Computed values

- MoWS₂Se₂ (P6̄m2): rev-vdW-DF2 electron band mass 0.64 m0
- MoWSSe₃ (P3m1), (0001) biaxial strain, ε = +1%: PBE0@PBE calculated E_gap 1.8 eV